Calculated properties

[PBEsol on HSE06 geometries] o-HfO2 [Pca2_1, no. 29], O_i–O_i, q = -1, S = 1/2, approximately C1 symmetry (remark: this charge is never the stable one; the electron may be partly the host's own): net spin magnetization summed over all Hf sites = 0.00 electrons, net spin magnetization summed over all O sites = 0.99 electrons
[LAK on r²SCAN geometries] amorphous In-Ga-O with In:Ga = 1:5, Ga atom (bonded to 4 O; 3.42 Å from the defect) at an O vacancy (charge 0; the missing O was bonded to 3 Ga; nearest metals Ga at 1.5 Å, Ga at 1.6 Å, Ga at 2.1 Å, Ga at 3.3 Å and Ga at 3.4 Å) (remark: such values missed their lab check; a learned potential made the glass): ⁷¹Ga NMR quadrupolar coupling parameter C_Q = -19.9 MHz
[r²SCAN+rVV10 on rev-vdW-DF2 geometries] bare rutile GeO2(110), ordered monolayer of the amine C12H27N (R-NH2 → RNH2*, R = dodecyl) (remark: not checked against measurements; sensitive to the slab's thickness; a small difference, which magnifies errors; at one density or more, not every molecule is bonded to the surface): differential reaction energy per molecule from 3.74 to 4.20 molecules/nm² (negative = favorable) = -1.0 eV
[LAK on r²SCAN geometries] amorphous In-Zn oxide (In:Zn = 2:1), Zn atom (bonded to 3 O and 1 H; to 4 O without the defect; 1.82 Å from the defect) at interstitial H (charge -1; as H on metal; nearest metals In at 1.7 Å, Zn at 1.8 Å, In at 2.1 Å, In at 3.3 Å and In at 3.4 Å) (remark: such values missed their lab check; a learned potential made the glass; usually not the lowest form at this charge): C_Q (e²qQ/h) of ⁶⁷Zn = 53.1 MHz
[RPBE//r²SCAN+rVV10] (110) surface of germanium with every outermost atom terminated by a single hydrogen atom, etch step (*Ge)(*GeH)GeF2 + HF(g) + HF(g) → (*Ge)GeF3 + *GeH2 + HF(g) (HF breaking the Ge-Ge chain bond, with a second HF as the proton's relay; once the site has reacted with 1 HF), simulation cell of 1.36 nm² (remark: not checked against measurements): E_coads (both molecules before reaction, negative when bound) = -0.41 eV, reaction energy from separated reactants to separated products = 0.84 eV, overall reaction energy at the best site identified (reactants and products both separated) = 0.63 eV, adsorbed product complex energy with respect to the isolated reactants = 0.65 eV
[r²SCAN+rVV10] amorphous Y2O3, reaction Y-O + NH3 → Y-NH2 + H-O of one molecule with one Y-O bond, at one 2.21 Å bond picked as typical, with the attacked Y bonded to 6 O, and the leaving O to 4 Y at angles of 94°, 106° and 132° to the bond (remark: a learned potential made the glass; other bonds change too; the highest of 2 saddles; the attacked bond doesn't fully break; includes a lasting rearrangement of the glass): change in zero-point energy from the isolated gas molecule and empty glass to the transition state = 0.10 eV
[HSE06 on r²SCAN+rVV10 geometries] antipolar orthorhombic (Pbca) Hf0.5Zr0.5O2 with La on 6.25% of the cation sites, Ce on 3.12% of the cation sites and compensating vacancies on 1.56% of the O sites, stress-free, one quasi-random Zr15Hf14La2CeO63 cell (remark: not checked against measurements): computed band-gap energy (counting any defect levels) = 4.0 eV
[rev-vdW-DF2] adsorbate-free monoclinic ZrO2(001) surface, ordered monolayer of the phosphonic acid C18H39O3P (R-PO(OH)2 → RPO3H* + H*, R = octadecyl, H* on a surface anion), 3.73 molecules/nm², 1 per cell (remark: this kind of calculation missed its lab check; such tilts were far too large; includes a rearrangement of the surface): off-normal tilt of the molecular chains = 49 °
[ωB97M-V/C-PCM//B3LYP-D4] aqueous HO2⁻ oxidizing the Si-Si bond of the SiGe model cluster SiF3-Si(SiH3)2GeH3, 1 M etchant, 3 extra explicit solvent waters, competing path to the lowest found, oxidation in multiple steps (remark: this method missed its lab check; rough, as a constrained structure stands in for a saddle): Gibbs free energy barrier at 25 °C (largest rise from the reactants or any preceding minimum) = 86.7 kJ mol⁻¹
[r2SCAN] substitutional Ru_Ni at the coincidence boundary between NiAl (110) and bcc Ta (110), solute coverage 1 atom per 0.70 nm², 2:3 coincidence cell, 0° rotation, Ta strained 0.1% and 0.1% (remark: this method missed its lab check; an idealized interface, with no sites tried inside the Ta; the conductor would break within itself first): Rice-Wang embrittlement energy per solute atom, signed negative for embrittlers and positive for cohesion enhancers, solute ending up on the NiAl fracture surface = 0.23 eV, ΔW_sep (solute on the NiAl fracture surface) = 0.05 J m⁻²
[optB88-vdW//rev-vdW-DF2] AlH2(CH3)* dissociation to AlH(CH3)* + H* on the (110) face of Al-terminated D0₂₃ (ZrAl3-type) ZrAl3 (remark: the same calculation in rev-vdW-DF2 missed its lab check): transition-state energy relative to the adsorbed reactant = 0.37 eV, transition-state energy relative to the gas-phase reactant = -1.79 eV
[r2SCAN] hexagonal La2O3 [P-3m1], N on O's site, charge +4, at a 4-fold site of O, C1 but nearly Cs symmetry, local vibrational mode: the 3rd highest of 3, mostly of atoms other than the defect's N: fraction of the mode's kinetic energy on one O atom 1.37 Å from the defect N atom = 0.45, fraction of the mode's kinetic energy on one O atom 1.36 Å from the defect N atom = 0.44, kinetic energy distribution (KED) fraction for the N atom in the defect = 0.09